Calculated properties

Calculations on CaTeO3 [P21] with r2SCAN yield an electronic permittivity by r2SCAN of 3.28.
Calculations on monoclinic Sn2MgNa2S6 [#12] with r2SCAN yield an electronic permittivity by r2SCAN of 5.18.
Calculations on Dy3Cu3Sb4 [I-43d] with r2SCAN yield an electronic permittivity by r2SCAN of 22.89.
With r2SCAN, we obtain for GaAlTe2 [P-6m2] an electronic permittivity by r2SCAN of 7.29.
Calculations on Ti3GeO8 [Cmmm] with r2SCAN yield an electronic permittivity by r2SCAN of 6.24.
Calculations on ZnAlON [Pmc21] with r2SCAN yield an electronic permittivity by r2SCAN of 4.16.
With r2SCAN, we obtain for orthorhombic Y2Sr2O5 [#55] an electronic permittivity by r2SCAN of 3.60.
Calculations on hexagonal ordered GaSe0.75S0.25 [#186] with r2SCAN yield an electronic permittivity by r2SCAN of 6.54.